Li2HgSiO4 (Pc); DFT (r2SCAN); magnetization M: 0.00 μB per atom
Ca5CuO6 (C2/m, #12); r2SCAN+U+rVV10; ρ_calc: 3.85 g/cm^3; signed distance to the hull of all other phases (positive above): 79 meV per atom